Simulation summary

Compound  Case  Method  Remark  Result
amorphous mixed oxide of indium, gallium and zinc in the atomic proportions 1:4:1  O atom (bonded to 2 In and 2 Ga; to 1 In and 2 Ga without the defect; 3.08 Å from the defect) at interstitial H (charge +1; as a hydroxyl; nearest metals Ga at 2.4 Å, In at 2.8 Å, Ga at 2.8 Å, Ga at 3.0 Å and In at 3.1 Å)  LAK on r²SCAN geometries  such values missed their lab check; a learned potential made the glass  C_Q(¹⁷O) 2.23 MHz
amorphous mixed oxide of indium, gallium and zinc in the atomic proportions 2:3:1  O atom (bonded to 1 In and 2 Ga; 3.29 Å from the defect) at an O vacancy holding one H (charge +1; as H on metal; the missing O was bonded to 2 In and 2 Ga; nearest metals Ga at 1.9 Å, Ga at 2.4 Å, In at 2.4 Å, In at 2.8 Å and In at 3.4 Å)  LAK on r²SCAN geometries  such values missed their lab check; a learned potential made the glass  C_Q(¹⁷O) 5.13 MHz
amorphous mixed oxide of indium, gallium and zinc in the atomic proportions 1:3:6  O atom (bonded to 2 Ga and 2 Zn; 3.91 Å from the defect) at an O vacancy (charge 0; the missing O was bonded to 2 Ga and 1 Zn; nearest metals Ga at 1.0 Å, Ga at 2.0 Å, Zn at 2.4 Å, Zn at 3.1 Å and Zn at 3.6 Å)  DFT-r2SCAN  such values missed their lab check; a learned potential made the glass  C_Q(¹⁷O) 2.38 MHz; ηQ 0.64
amorphous In-Zn oxide (In:Zn = 2:1)  O atom (bonded to 2 In and 2 Zn; 2.88 Å from the defect) at an O vacancy holding one H (charge -1; as H on metal; the missing O was bonded to 3 In; nearest metals In at 1.8 Å, In at 2.0 Å, In at 3.0 Å, In at 3.5 Å and Zn at 3.5 Å)  HSE06 on r²SCAN geometries  such values missed their lab check; a learned potential made the glass; it may ionize in a larger cell; metals trap two of the electrons, and in HSE06 such forms are almost never as stable as charge +1; includes a lasting rearrangement of the glass; the sign means little, as η is near 1  C_Q(¹⁷O) -2.42 MHz
underdense amorphous InGaZnO4 of density 5.53 g/cm³  O atom (bonded to 2 Ga and 1 Zn; 3.47 Å from the defect) at interstitial H (charge +1; as a hydroxyl; nearest metals In at 2.7 Å, In at 2.8 Å, In at 3.0 Å, Ga at 3.2 Å and Ga at 3.3 Å)  LAK on r²SCAN geometries  such values missed their lab check; a learned potential made the glass; includes a lasting rearrangement of the glass  C_Q(¹⁷O) 5.09 MHz
amorphous Ga-Zn oxide (Ga:Zn = 2:1)  O atom (bonded to 2 Ga and 2 Zn at 1.81 to 2.31 Å), defect-free, quenched sample 3  LAK on r²SCAN geometries  such values missed their lab check; a learned potential made the glass  C_Q(¹⁷O) 3.73 MHz
amorphous gallium-zinc oxide (1:1 Ga:Zn)  O atom (bonded to 1 Ga and 3 Zn at 1.88 to 2.22 Å), defect-free, quenched sample 5  r²SCAN with semicore states  such values missed their lab check; a learned potential made the glass; the sign means little, as η is near 1  C_Q(¹⁷O) -3.51 MHz
amorphous indium-gallium oxide (1:2 In:Ga)  O atom (bonded to 1 In and 2 Ga; 2.97 Å from the defect) at an O vacancy (charge +2; the missing O was bonded to 1 In and 3 Ga; nearest metals Ga at 1.8 Å, Ga at 2.3 Å, In at 2.8 Å, Ga at 3.2 Å and Ga at 3.5 Å)  HSE06 on r²SCAN geometries  such values missed their lab check; a learned potential made the glass  C_Q(¹⁷O) 4.05 MHz
amorphous indium-zinc oxide (5:1 In:Zn)  O atom (of a hydroxyl; neighbours In at 2.12 Å (which has 5 O), In at 2.21 Å (6 O); H at 0.993 Å; 0.99 Å from the defect) at interstitial H (charge +1; as a hydroxyl; nearest metals In at 2.6 Å, In at 2.7 Å, In at 2.8 Å, In at 2.9 Å and In at 3.1 Å)  HSE06 on r²SCAN geometries  such values missed their lab check; a learned potential made the glass; the sign means little, as η is near 1  C_Q(¹⁷O) 5.32 MHz; ηQ 0.87
amorphous indium-gallium oxide (1:5 In:Ga)  O atom (bonded to 1 In and 2 Ga; 2.66 Å from the defect) at an O vacancy (charge 0; the missing O was bonded to 3 Ga; nearest metals Ga at 1.5 Å, Ga at 1.7 Å, Ga at 1.9 Å, Ga at 3.6 Å and Ga at 3.6 Å)  LAK on r²SCAN geometries  such values missed their lab check; a learned potential made the glass  C_Q(¹⁷O) -5.71 MHz
amorphous Ga-Zn oxide (Ga:Zn = 1:5)  O atom (bonded to 4 Zn; 3.10 Å from the defect) at interstitial H (charge +1; as a hydroxyl; nearest metals Zn at 2.4 Å, Ga at 2.5 Å, Zn at 2.6 Å, Ga at 2.6 Å and Zn at 2.8 Å)  LAK on r²SCAN geometries  such values missed their lab check; a learned potential made the glass  C_Q(¹⁷O) -2.08 MHz
amorphous Ga-Zn oxide (Ga:Zn = 1:2)  O atom (bonded to 2 Ga and 1 Zn; 3.37 Å from the defect) at interstitial H (charge +1; as a hydroxyl; nearest metals Zn at 2.3 Å, Zn at 2.4 Å, Ga at 2.5 Å, Zn at 2.8 Å and Zn at 3.0 Å)  DFT-r2SCAN  such values missed their lab check; a learned potential made the glass  C_Q(¹⁷O) 5.44 MHz; ηQ 0.51